Computed values

HfZrCGe [P-6m2] by DFT-HSE06 → density of states within about 0.2 eV of the Fermi level 0.264 states/eV per atom
Ca$_2$Pd$_3$Si [R-3m], biaxially strained by -1% in the (11-20) plane by DFT-r2SCAN → density of states within about 0.2 eV of the Fermi level 0.275 states/eV per atom, energy relative to the unstrained cell 2.310 meV/atom, mean in-plane stress, positive in tension -2.108 GPa
HfSc$_3$Ir$_2$ [Fmm2] by DFT-r2SCAN → density of states within about 0.2 eV of the Fermi level 1.130 states/eV per atom
LaMo2B2N [I4/mmm] by BLYP → density of states within about 0.2 eV of the Fermi level 0.349 states/eV per atom